Simulation summary

SiO$_{2}$(101) (α-cristobalite, 4.9 single silanols/nm²), band of the bend of OH bonded to Si (mixed with the motion of the slab's own bonds; Si-O stretch of OH bonded to Si; the lower in wavenumber of 2 such; 2 modes per cell) at the reacting site before the step O-HfCl3* + HCOOH → O-HfCl2(O2CH)* + HCl (earlier: HfCl4 binds at O-H and loses Cl as HCl), A$_{cell}$ = 1.6 nm² / DFT-PBEsol (remark: not checked against measurements; less sure, as it couples to atoms that were held; rough, from few k-points) / in-plane infrared intensity I$_{x}$ + I$_{y}$ per cell 390 km/mol
hydroxylated monoclinic HfO$_{2}$(-111) with terminal and bridging OH densities of 2.3 and 2.3 nm⁻² respectively, band of the torsion of CH3 bonded to Si (one mode per cell) at the reacting site after the step O-H* + SiMe2(NMe2)2 → O-SiMe2(NMe2)* + HNMe2, A$_{cell}$ = 1.3 nm² / DFT-PBEsol (remark: not checked against measurements; the product may have lower forms; less sure, as it couples to atoms that were held) / IR intensity per cell from the dynamic dipole normal to the surface 0.5 km/mol
amorphous InGaZnO$_{4}$ with 6.9 OH/nm², band of the symmetric C-H stretch of CH3 bonded to C (one mode per cell) at the reacting site before the step O-H* + O-ZnEt* → (O)2Zn* + C2H6 (earlier: ZnEt2 binds at O-H and loses Et as C2H6), A$_{cell}$ = 1.2 nm² / DFT-PBEsol (remark: not checked against measurements; one small patch, and a learned potential made the glass) / IR intensity per cell from the dynamic dipole normal to the surface 7.3 km/mol
Si(110) surface with all other sites capped by H, band of the bend of SiH bonded to Ge and two Si (2 modes per cell) beside the reacting site before the step Si2H6(g) → Si2H5* + H* (at two bonded surface atoms (bare Si and bare Ge)), A$_{cell}$ = 1.3 nm² / DFT-PBEsol (remark: not checked against measurements; rough, from few k-points) / in-plane infrared intensity I$_{x}$ + I$_{y}$ per cell 520 km/mol
Ge(110) surface with all other sites capped by H, band of the Ge-H stretch of GeH bonded to three Ge (2 modes per cell) at the reacting site after the step GeH4(g) → GeH3* + H* (at two bonded surface atoms (bare Ge and bare Ge)), A$_{cell}$ = 1.4 nm² / r²SCAN+rVV10 (remark: not checked against measurements; the product may have lower forms) / IR intensity per cell from the dynamic dipole normal to the surface 25 km/mol
β-Si3N4(0001) with 6.0 NH2 and 6.0 NH per nm², band of the antisymmetric C-H stretch of CH3 bonded to C (4 modes per cell) at the reacting site after the step Ru(dmbd)(CO)3 → Ru(dmbd)(CO)2* + CO (dmbd = 2,3-dimethylbutadiene), 1.5 nm² cell / rev-vdW-DF2 (remark: not checked against measurements; the product may have lower forms) / IR intensity per cell from the dynamic dipole normal to the surface 8.1 km/mol
Ru(0001) covered by a quarter monolayer of hcp-hollow O in a (2×2) structure, band of the Ru-O stretch of O bonded to three Ru and Ti (the higher in wavenumber of 2 such; one mode per cell) at the reacting site after the step Ti(NMe2)4 → Ti(NMe2)3* + NMe2*, A$_{cell}$ = 1.0 nm² / DFT-PBEsol (remark: not checked against measurements; the product may have lower forms) / IR intensity per cell from the dynamic dipole normal to the surface 0.1 km/mol